According to HISS, tetragonal SrAg2Al2 (I4/mmm) has a theoretical band gap of 0.0 eV.
At the HSE06+D3 level, an ultrathin sheet of triclinic ordered SnS1.5Se0.5 (P-1) (1 layer) shows an average nearest-neighbor distance ⟨dNN⟩ of 2.582 Å, a thickness between the outermost atoms of 3.217 Å, a lattice constant a of 7.375 Å and a length of lattice vector b of 12.77 Å.